DFT results

When a (10-11) film of SnV (about 8 Å thick, with lead in place of the outermost tin) is calculated with r²SCAN (remark: doubtful), the work function Φ is 4.48 eV. We ran LDA on Bi replacing Ge (BiGe) in Al3CuGe2Mg3 (P31m) (1-in-6 replacement) (remark: doubtful: it includes the strain energy of another functional's geometry) and found that its substitution energy E_sub is 0.75 eV. When O replacing F (OF) (site 1 of 3) in BF5Ni (C2/c) (1-in-20 replacement) is calculated with BEEF-vdW (remark: not the ground state), the total magnetization of the cell is 9 μB and the highest spin magnetic moment among all atomic sites is 1.811 μB. When Nb replacing Cr (NbCr) in CrInPt6 (P4/mmm) (1-in-4 replacement) is calculated with r²SCAN+rVV10 (remark: doubtful: it includes the strain energy of another functional's geometry), the substitution energy E_sub is -2.28 eV. We ran r²SCAN+D3(BJ) on Na replacing K (NaK) in HKO (P2_1/c) (1-in-24 replacement) and found that its substitution energy E_sub is 0.30 eV. We ran WC on Ga replacing C (GaC) (site 1 of 2) in C4K3N4O2Re (P-1) (1-in-8 replacement) and found that its computed energy of the lowest unoccupied state relative to the highest occupied state is 0.640 eV. When a neutral Sb vacancy (3-fold site) in InSb2Se3 (P-3m1) (48-atom cell, from the pure elements) is calculated with rVV10, the ΔE_f is 1.57 eV. We ran GGA-PBEsol on BaMoO4 (P2_1/m) (remark: doubtful) and found that its electron band mass is 3.27 m0.